Simulation summary

Formula	Space group	Case	Functional	Result
CaIn2P2	#194	(10-10) slab	r2SCAN+rVV10	E_vac − EF 3.48 eV
ThHf2N4	#63	-	DFT (r2SCAN)	shear modulus 129 GPa; Young's modulus E 325 GPa